DFT results

| compound | system | method | remark | result |
|---|---|---|---|---|
| non-crystalline In–Ga–Zn oxide with [In]:[Ga]:[Zn] = 2:3:1 | O atom (bonded to 2 Ga and 1 Zn; 3.91 Å from the defect) at an O vacancy (charge 0; the missing O was bonded to 2 In, 1 Ga and 1 Zn; nearest metals Zn at 1.6 Å, Ga at 1.7 Å, In at 2.4 Å, In at 2.6 Å and In at 3.5 Å) | DFT-r2SCAN | such values missed their lab check; a learned potential made the glass | ¹⁷O C_Q 4.15 MHz; asymmetry parameter η of the electric field gradient tensor 0.77 |
| amorphous InGaZnO4 (cooled at 270 K/ps) | O atom (bonded to 3 In and 1 Ga; to 2 In and 1 Ga without the defect; 3.63 Å from the defect) at an O vacancy with one H 3.6 Å away (charge -1; as H on metal; the missing O was bonded to 2 In and 1 Ga; the metals nearest to the vacant site are Zn at 1.5 Å, In at 1.9 Å, Zn at 2.1 Å, Zn at 2.6 Å and Ga at 3.0 Å) | DFT-r2SCAN | such values missed their lab check; a learned potential made the glass; metals trap two of the electrons, and in HSE06 such forms are almost never as stable as charge +1; includes a lasting rearrangement of the glass | ¹⁷O C_Q 4.27 MHz; asymmetry parameter η of the electric field gradient tensor 0.46 |
| amorphous indium-gallium oxide (1:5 In:Ga) | O atom (bonded to 1 In and 2 Ga; 2.86 Å from the defect) at an O vacancy (charge 0; the missing O was bonded to 4 Ga; nearest metals Ga at 1.5 Å, Ga at 2.0 Å, Ga at 2.3 Å, Ga at 2.4 Å and Ga at 3.3 Å) | HSE06 on r2SCAN geometries | such values missed their lab check; a learned potential made the glass | ¹⁷O C_Q 6.35 MHz |
| non-crystalline In–Ga–Zn oxide with [In]:[Ga]:[Zn] = 1:4:1 | O atom (bonded to 2 Ga and 1 Zn at 1.82 to 1.90 Å), defect-free, quenched sample 4 | HSE06 on r2SCAN geometries | such values missed their lab check; a learned potential made the glass | ¹⁷O C_Q 5.57 MHz |
| amorphous Ga-Zn oxide (Ga:Zn = 1:1) | O atom (bonded to 2 Ga and 1 Zn; 2.88 Å from the defect) at an O vacancy holding one H (charge +1; as H on metal; the missing O was bonded to 1 Ga and 3 Zn; nearest metals Zn at 1.7 Å, Zn at 2.0 Å, Ga at 2.1 Å, Zn at 2.9 Å and Ga at 3.4 Å) | HSE06 on r2SCAN geometries | such values missed their lab check; a learned potential made the glass | ¹⁷O C_Q 5.48 MHz |
| amorphous indium-zinc oxide (2:1 In:Zn) | O atom (bonded to 2 In and 1 Zn; to 3 In and 1 Zn without the defect; 2.39 Å from the defect) at an O vacancy holding one H (charge +1; as H on metal; the missing O was bonded to 3 In and 1 Zn; nearest metals In at 2.3 Å, In at 2.4 Å, In at 2.4 Å, Zn at 2.7 Å and In at 2.9 Å) | LAK on r2SCAN geometries | such values missed their lab check; a learned potential made the glass; the structure isn't a minimum in HSE06; includes a lasting rearrangement of the glass | ¹⁷O C_Q 4.35 MHz |
| amorphous In-Ga-Zn oxide (In:Ga:Zn = 1:3:2) | O atom (bonded to 2 Ga and 1 Zn; 3.69 Å from the defect) at interstitial H (charge -1; as a hydroxyl; nearest metals Ga at 2.4 Å, Zn at 2.4 Å, In at 2.7 Å, Ga at 3.0 Å and Ga at 3.0 Å) | HSE06 on r2SCAN geometries | such values missed their lab check; a learned potential made the glass; metals trap two of the electrons, and in HSE06 such forms are almost never as stable as charge +1 | ¹⁷O C_Q 5.02 MHz |
| non-crystalline In–Ga–Zn oxide with [In]:[Ga]:[Zn] = 2:1:2 | O atom (neighbours Zn at 1.88 Å (which has 4 O), Zn at 1.93 Å (3 O), In at 2.03 Å (5 O); 2.92 Å from the defect) at an O vacancy holding one H (charge -1; as H on metal; the missing O was bonded to 2 In and 2 Zn; nearest metals In at 2.0 Å, Zn at 2.0 Å, In at 2.1 Å, Zn at 2.3 Å and Ga at 3.4 Å) | DFT-r2SCAN | such values missed their lab check; a learned potential made the glass; it may ionize in a larger cell; metals trap two of the electrons, and in HSE06 such forms are almost never as stable as charge +1 | ¹⁷O C_Q 3.15 MHz; asymmetry parameter η of the electric field gradient tensor 0.73 |
| amorphous Ga-Zn oxide (Ga:Zn = 5:1) | O atom (bonded to 3 Ga and 1 Zn; to 2 Ga and 1 Zn without the defect; 2.74 Å from the defect) at an O vacancy holding one H (charge +1; as H on metal; the missing O was bonded to 3 Ga; nearest metals Ga at 1.6 Å, Ga at 1.9 Å, Ga at 3.0 Å, Ga at 3.2 Å and Ga at 3.6 Å) | LAK on r2SCAN geometries | such values missed their lab check; a learned potential made the glass; includes a lasting rearrangement of the glass | ¹⁷O C_Q 1.85 MHz |
| amorphous In-Ga-Zn oxide (In:Ga:Zn = 3:2:1) | O atom (bonded to 1 In and 2 Ga; 3.29 Å from the defect) at interstitial H (charge -1; as a hydroxyl; nearest metals In at 2.6 Å, In at 2.6 Å, Ga at 2.7 Å, In at 2.7 Å and Ga at 3.0 Å) | DFT-r2SCAN | such values missed their lab check; a learned potential made the glass; it may ionize in a larger cell; metals trap two of the electrons, and in HSE06 such forms are almost never as stable as charge +1 | ¹⁷O C_Q 5.05 MHz; asymmetry parameter η of the electric field gradient tensor 0.54 |
| amorphous In-Ga-Zn oxide (In:Ga:Zn = 5:1:6) | O atom (bonded to 1 In, 1 Ga and 2 Zn at 1.93 to 2.25 Å), defect-free, quenched sample 6 | DFT-r2SCAN | such values missed their lab check; a learned potential made the glass | ¹⁷O C_Q -1.51 MHz; asymmetry parameter η of the electric field gradient tensor 0.27 |
| amorphous indium-zinc oxide (1:2 In:Zn) | O atom (bonded to 1 In and 3 Zn; 3.65 Å from the defect) at interstitial H (charge +1; as a hydroxyl; nearest metals Zn at 2.5 Å, Zn at 2.5 Å, Zn at 2.7 Å, Zn at 2.7 Å and In at 2.8 Å) | LAK on r2SCAN geometries | such values missed their lab check; a learned potential made the glass | ¹⁷O C_Q -2.14 MHz |
| amorphous indium-zinc oxide (1:5 In:Zn) | O atom (bonded to 4 Zn; 2.74 Å from the defect) at interstitial H (charge -1; as H on metal; nearest metals Zn at 1.6 Å, Zn at 1.9 Å, Zn at 2.1 Å, Zn at 3.0 Å and Zn at 3.1 Å) | HSE06 on r2SCAN geometries | such values missed their lab check; a learned potential made the glass; usually not the lowest form at this charge; the sign means little, as η is near 1 | ¹⁷O C_Q 1.21 MHz |
| amorphous In-Ga-Zn oxide (In:Ga:Zn = 2:1:3) | O atom (bonded to 4 Zn; 2.96 Å from the defect) at interstitial H (charge -1; as H on metal; nearest metals Zn at 1.7 Å, Zn at 1.8 Å, Zn at 1.9 Å, Ga at 3.5 Å and In at 3.5 Å) | LAK on r2SCAN geometries | such values missed their lab check; a learned potential made the glass; usually not the lowest form at this charge; includes a lasting rearrangement of the glass; the sign means little, as η is near 1 | ¹⁷O C_Q 1.88 MHz |
| amorphous In-Ga oxide (In:Ga = 2:1) | O atom (bonded to 3 In and 1 Ga at 1.90 to 2.32 Å), defect-free, quenched sample 3 | HSE06 on r2SCAN geometries | such values missed their lab check; a learned potential made the glass; the sign means little, as η is near 1 | ¹⁷O C_Q -1.95 MHz |
| amorphous gallium-zinc oxide (1:2 Ga:Zn) | O atom (bonded to 4 Zn; 3.32 Å from the defect) at an O vacancy with one H 2.8 Å away (charge -1; as H on metal; the missing O was bonded to 3 Ga; the metals nearest to the vacant site are Ga at 1.5 Å, Ga at 1.6 Å, Ga at 2.5 Å, Zn at 3.3 Å and Zn at 3.7 Å) | HSE06 on r2SCAN geometries | such values missed their lab check; a learned potential made the glass; metals trap two of the electrons, and in HSE06 such forms are almost never as stable as charge +1 | ¹⁷O C_Q -1.54 MHz |